DFT results

an extra Ir atom in hydrogenated amorphous silicon, with 10% H, charge +1, mean over cells' lowest sites by DFT (r2SCAN) (remark: this method missed its lab check; a learned potential made the glass) -> distance from Ir to its nearest atom 2.33 Å
interstitial Ir atom in amorphous SiOC with 9% C and no H, charge +1, mean over cells' lowest sites by DFT (r2SCAN) (remark: this method missed its lab check; the glass is a bond-switching model) -> distance from Ir to its nearest atom 2.06 Å
interstitial Ir atom in low-density a-SiO2, charge 0, mean over cells' lowest sites by DFT (r2SCAN) (remark: this method missed its lab check; the glass is a bond-switching model) -> distance from Ir to its nearest atom 1.89 Å
an extra Ir atom in densified amorphous SiO2, charge +1, mean over cells' lowest sites by DFT (r2SCAN) (remark: this method missed its lab check; the glass is a bond-switching model) -> distance from Ir to its nearest atom 1.85 Å